DFT results

Pd2PtV [No. 123] / revTPSS / formation energy: -0.33 eV/atom
C5MoSi3Ta [No. 160] / DFT-LDA (remark: doubtful: it includes the strain energy of another functional's geometry) / formation energy: 0.14 eV/atom
GaPSc2 [No. 166] / GGA-PBEsol / mean atomic volume: 19.4 A^3/atom
AlC4HfNb2 [No. 47] / r²SCAN-L / density of states within about 0.2 eV of the Fermi energy: 0.235 states/eV per atom